First-principles data

ZrHfAsBr₂ in P3m1 was studied in r²SCAN+rVV10, where its E_f equals -1.30 eV per atom.
Within r²SCAN, BeCu₃Li₂ in P4/mmm is found to have an E_f of -0.01 eV per atom.
Within HSE, CsGaSiO4 in P63 is found to have an E_f of -2.42 eV per atom.
Within rev-vdW-DF2, Cu₂BaP₂ in I4/mmm is found to have an E_f of -0.56 eV per atom.
Within r²SCAN, RbCl5 in Fmm2 is found to have an E_f of -0.82 eV per atom.
holmium vanadate in I4₁/a was studied in r²SCAN, where its E_f equals -3.30 eV per atom.
Within r²SCAN, AlBe₃LiS₅ in P1 is found to have an E_f of -1.28 eV per atom.
Within r²SCAN, PtAc in Pnma is found to have an E_f of -1.23 eV per atom.